Calculated properties

Crystal & Symmetry & Case & Method & Remark & Result & measured \\
\hline
amorphous indium gallium zinc oxide with an atomic ratio of In:Ga:Zn = 2:1:3 & - & O atom (bonded to 1 In, 1 Ga and 2 Zn; 3.95 Å from the defect) at interstitial H (charge +1; as a hydroxyl; nearest metals Zn at 2.5 Å, Zn at 2.5 Å, In at 2.7 Å, Zn at 2.7 Å and In at 3.0 Å) & r²SCAN & not checked against measurements; a learned potential made the glass; without the cell's charged background, about 0.2 eV higher per unit of positive charge; with the core hole its sign may differ & initial-state O 1s binding energy relative to the average for oxygen in the defect-free film 0.62 eV; defect-induced initial-state shift in the O 1s binding energy of the same atom -0.01 eV & - \\
a single Mo adatom on bare Si(100), with buckled dimers (p(2×2)) & - & unreacted with the surface & rev-vdW-DF2 & the same calculation in r2SCAN+rVV10 missed its lab check & E_bind vs. free atom (> 0 if bound) 4.98 eV & - \\
Mo(CO)4* → Mo(CO)3* + CO* on the Mo/N-terminated β-Mo2N(001) surface & - & - & harmonic transition-state theory on rev-vdW-DF2 & this method missed its lab check on barriers; the saddle has no imaginary mode on a rigid slab & log10 of the reverse reaction rate per site in s⁻¹ at unit coverages and 300 °C 8.0 & - \\
thermal ALD process for CoSi with CoCl2 as the first precursor and SiH2I2 as the second reactant on Co- and Si-co-terminated CoSi(100) & - & doses: 10 Pa for 2 s then 100 Pa for 10 s, with 5 s purges & a mean-field microkinetic model on optB88-vdW//rev-vdW-DF2 (worse than guessing on published processes) & this model missed its lab check; growth from the precursor alone may be false; some by-products' volatility is assumed; unlimited, CVD-like growth from an endless supply of gas, off the film's composition; the amount may depend on the film's assumed reach & net growth per cycle (GPC) of Co at 400 °C 32 atoms/nm²; net growth per cycle (GPC) of Si at 400 °C 65 atoms/nm² & - \\
amorphous InGaZnO4 with a low mass density of 5.53 g cm⁻³ & - & In atom (with a share of the trapped electrons; neighbours O at 2.18, 2.18, 2.22, 2.28 and 2.46 Å; nearest metal Zn at 2.89 Å; 3.85 Å from the defect) at interstitial H (charge -1; as a hydroxyl; nearest metals Ga at 2.3 Å, Zn at 2.4 Å, Zn at 2.7 Å, Ga at 2.8 Å and In at 2.9 Å) & r²SCAN & not checked against measurements; a learned potential made the glass; metals trap two of the electrons, and in HSE06 such forms are almost never as stable as charge +1; without the cell's charged background, about 0.2 eV higher per unit of positive charge; with the core hole its sign may differ & initial-state In 1s binding energy relative to the average for indium in the defect-free film 0.44 eV; defect-induced initial-state shift in the In 1s binding energy of the same atom 0.64 eV & - \\
fluorosilicate glass (SiOF) with 7% F (modelled as Si36F8O68) & - & one H2 molecule, at one cell's lowest site, centred 3.13 Å from the nearest atom of the undisturbed glass, closest contact H to O 2.92 Å & rev-vdW-DF2 on r²SCAN+rVV10 geometries & not checked against measurements; the glass is a bond-switching model & dissolution energy (referenced to the free gas, negative if favorable) -0.13 eV & - \\
bare TiN(100) & - & reaction MoO2Cl2 → MoO2Cl* + Cl* at a full inhibitor layer of butylphosphonic acid (bound by BuPO3H2 → PC4H10O3* + ½ H2; 5.6 per nm²), 1.78 nm² cell, gas at 10 Pa & transition-state theory on optB88-vdW//r²SCAN+rVV10 & not checked against measurements; from a constrained structure, not a true saddle; its electronic state is in doubt; with estimated vibrations & lg(k/s⁻¹) for the reaction starting from the adsorbed state, 400 °C -37.3 & - \\
individual Co atom on the (111) surface of Pt & - & - & transition-state theory on r²SCAN+rVV10 & this method missed its lab check on barriers; only a scale, as the barrier is under 3 kT & jump rate per path along the easiest diffusion direction at 400 °C 5.9e+10 s⁻¹ & - \\
gas-phase dissociative electron attachment e⁻ + MoCl3(NCMe)2 → MoCl3(NCMe)⁻ + MeCN & - & NCMe: acetonitrile & B2GP-PLYP-D3(BJ)//ωB97X-D3(BJ) & not checked against measurements & thermodynamic threshold energy at 0 K -1.07 eV & - \\
a-WO3 surface (4.1 OH nm⁻²) representing the native oxide of tungsten & - & reaction [C5H13O2Si]* + Ru(tmm)(CO)3 → [C5H13O2Si]Ru(tmm)(CO)2* + CO (Ru(tmm)(CO)3 = tricarbonyl(trimethylenemethane)ruthenium) at a full inhibitor layer of trimethoxy(propyl)silane (bound by Si(nPr)(OMe)3 + H* → SiC5H13O2* + CH4O; 2.0 per nm²), less one molecule per cell,, 10 Pa gas pressure, 1.46 nm² cell & transition-state theory on optB88-vdW//r²SCAN+rVV10 & not checked against measurements; an unconfirmed saddle; one patch of a glass that a learned potential made; with estimated vibrations & lg(r_net / s⁻¹) per site, competing pathways excluded, T = 150 °C -12.6; lg(r_net / s⁻¹) per site, competing pathways excluded, T = 250 °C -10.4; lg(r_net / s⁻¹) per site, competing pathways excluded, T = 350 °C -8.9 & - \\
intermetallic ZrAl & Cmcm, No. 63 & Zr vacancy defect (Vac_Zr) & RPBE & not checked against measurements; its lowest form is Al vacancy plus Al on Zr's site & E_bind (positive = bound) for Al vacancy and Al on Zr's site 0.56 eV & - \\
tungsten(310) surface & Im-3m, No. 229 & stepped surface with (110) terraces, unreconstructed & LDA on rescaled PBEsol geometries & not checked against measurements & vacuum work function 4.37 eV & work function 4.5 eV ((310) face, cold field emitter) \\
hydroxylated (-111) face of monoclinic-phase HfO2 bearing 2.3 terminal and 2.3 bridging OH groups per square nanometer & - & N atom (bonded to 2 H and C, and to Hf of the surface; donating an H bond to O) of intact adsorbed BuNH2, coverage 0.76 × 10¹⁴ cm⁻² & r²SCAN ΔSCF on r²SCAN+rVV10 geometries & its lab check passed, but had no case like this & N 1s binding energy (referenced to the vacuum level of the adsorbate-free surface, calibrated to one measured line) 404.56 eV & - \\
SiO2/Si0.75Ge0.25(110) interface with the Si0.75Ge0.25 strained to Si & - & Si dangling bond (backed by three Si, a centre of the Pb family) near the interface, 0.9 Å into the Si0.75Ge0.25 from interface 1, total charge +1, reaction: Si-H + H on an anion → bare Si + H2 & HISS & one path at one site in one model; the same calculation in HSE06 missed its lab check & Ea,fwd 0.93 eV; activation energy of the reverse reaction 0.44 eV; energy difference between final and initial states, E_f − Ei 0.49 eV & - \\
clean Si0.5Ge0.5(001)-(2×1) & - & reaction SiH2Cl2(g) → SiHCl2* + H* (dissociative adsorption) at the two atoms of one dimer (bare Si and bare Si), periodic surface cell, 2.46 nm² & transition-state theory on HSE06-D3(BJ)//r²SCAN+rVV10 & r2SCAN+rVV10 missed its lab check on barriers; one random arrangement of the alloy & log10 of the reaction rate per free site in s⁻¹ from the gas at 1 Torr and 400 °C 3.4; log10 of the reaction rate per free site in s⁻¹ from the gas at 1 Torr and 600 °C 3.0; log10 of the reaction rate per free site in s⁻¹ from the gas at 1 Torr and 800 °C 2.7; log10 of the reaction rate per free site in s⁻¹ from the gas at 1 Torr and 1000 °C 2.6; log₁₀ of the first-order rate constant for reaction from the adsorbed state, in s⁻¹, at 400 °C 10.7; log₁₀ of the first-order rate constant for reaction from the adsorbed state, in s⁻¹, at 600 °C 10.9 & - \\
diamond (carbon) & - & H–N defect pair (H_i–N_C), charge +1, spin 1/2, about C3v symmetry, nucleus: H with 1 N at 1.07 Å and 1 C at 1.20 Å, part of the defect, 1.2 Å from the atom with the most spin & HSE & - & ¹H A-tensor principal component of least magnitude -99.5 MHz; ¹H principal hyperfine coupling constant (intermediate in magnitude) -99.5 MHz; ¹H A-tensor principal component of greatest magnitude 121 MHz & - \\
dissociation of aqueous [WOF4(H2O)] into H⁺ and [WOF4(OH)]⁻ & - & - & ωB97M-V/SMD//B3LYP-D4 with 12 explicit outer waters & this method missed its lab check; the method's mean absolute error on like measurements is 1.6 log units & pKa value at 25 °C -3.4; ΔrG⦵(25 °C) -19.4 kJ/mol & - \\
gaseous GaBr2(NCMe) & - & name: (acetonitrile)dibromogallium & ωB97M-V//ωB97X-D3(BJ) & not checked against measurements & EA_ad (anion is a loosely bound fragment complex) 3.15 eV & - \\
gaseous AlH2Br & - & name: bromodihydridoaluminium & ωB97X-D3(BJ) & - & vibrational zero-point energy 0.391 eV & - \\
amorphous Si2N2O & - & reaction Si-O + HCl → Si-Cl + H-O of one molecule with one Si-O bond, at one 1.63 Å bond picked for a low transition state, with the attacked Si bonded to 3 O and 1 N, and the leaving O to 2 Si at an angle of 122° to the bond, in the product & r²SCAN+rVV10 & a learned potential made the glass; the attacked bond doesn't fully break & Bader charge on the attacked Si atom 3.14 e; leaving O Bader charge -1.53 e; atoms-in-molecules (AIM) net charge of the molecule's chlorine -0.74 e; Bader charge on the transferred H atom 0.68 e & - \\
reaction Ru(EtCp)2(g) + [Al(CH3)2Cl]2(g) → RuAl(s) + Al(CH3)Cl2(g) + 2.12 cyclo[C(CHCH3)CHCHCHCH](g) + 7/10 H2(g) + 2.16 CH4(g) & - & - & CCSD(T) with measured sublimation enthalpies and rev-vdW-DF2's formation energy of the solid & - & enthalpy of reaction at 298 K 2.15 eV & - \\
reaction CH3CH2CH2CH* → CH3CH2CH2C* + H* on Si-terminated ZrSi2(021) (axes c < a < b) & - & - & harmonic transition-state theory on rev-vdW-DF2 & this method missed its lab check on barriers & log10 of the forward rate constant in s⁻¹ at 200 °C 6.2; log10 of the forward rate constant in s⁻¹ at 300 °C 7.4; log10 of the forward rate constant in s⁻¹ at 400 °C 8.2; log10 of the reverse reaction rate per site in s⁻¹ at unit coverages and 300 °C 3.9 & - \\
extra La atom in phosphosilicate glass with one P to eight Si & - & net charge +3, Fermi energy at midgap, cell average over ground-state sites & HSE06 on r²SCAN geometries & not checked against measurements; the glass is a bond-switching model & E_sol (ref. free La atom) -5.81 eV & - \\
Ga dangling bond with two As and one O back-bond near the Al2O3/Ga-terminated GaAs(001) interface & - & 0.5 Å into the GaAs from interface 2, the lower cation-terminated (001) face of GaAs against Al2O3, total charge 0, reaction: Ga• + H2 → Ga-H + H & LC-ωPBE & one path at one site in one model; the released atom ends up bonded, not free; not checked against measurements & Ea,fwd 0.65 eV; activation energy of the reverse reaction 1.00 eV; energy difference between final and initial states, E_f − Ei -0.35 eV & - \\